Calculated properties

| compound | space group | case | theory | electron affinity [eV] |
|---|---|---|---|---|
| ScAlN2 | C2/m | (100) surface, 13.1 Å film | PBE | 3.0 |